DFT results

crystal  system  functional  remark  initial-state energy relative to the isolated neutral passivated site and gas-phase HCl [eV]
near-interface Si dangling bond with three O back-bonds at SiO₂/Si-strained Si₀.₇₅Ge₀.₂₅(110)  4.3 Å into the amorphous SiO2 from interface 2, total charge 0, reaction: Si-H + HCl → Si-Cl + H2  DFT (r2SCAN)  one path at one site in one model; the reactants have a lower arrangement; not checked against measurements  0.99